PdSnSe2 [Pmn21] by the bands' velocities (r²SCAN, with PBEsol's spin-orbit correction) => r2SCAN plasma frequency 2.30 eV
Ti₂AlN MAX phase by r2SCAN => r2SCAN plasma frequency 3.94 eV, ρ(300 K) for 8 nm × 8 nm wire from r2SCAN 29.0 uOhm cm, ρph(77 K) from Ziman's formula with r2SCAN 0.95 uOhm cm, electron transport lifetime τtr at room temperature (Drude model, r2SCAN) 17.6 fs, temperature coefficient of resistivity (TCR) due to electron-phonon scattering at room temperature, calculated with r2SCAN 0.456 % per K, ρ_max/ρ_min over crystal directions in r2SCAN 1.51
cubic Ta₄Ni₂N [Fd3̄m] by the bands' velocities (r²SCAN, with PBEsol's spin-orbit correction) => r2SCAN plasma frequency 2.03 eV
monoclinic Mg₂Ag₅Cd₅ [C2/m] by r2SCAN => r2SCAN plasma frequency 7.86 eV, ρ(300 K) for 8 nm × 8 nm wire from r2SCAN 17.2 uOhm cm, ρph(77 K) from Ziman's formula with r2SCAN 1.13 uOhm cm, electron transport lifetime τtr at room temperature (Drude model, r2SCAN) 14.7 fs, temperature coefficient of resistivity (TCR) due to electron-phonon scattering at room temperature, calculated with r2SCAN 0.345 % per K, resistivity anisotropy ρ_max/ρ_min 1.03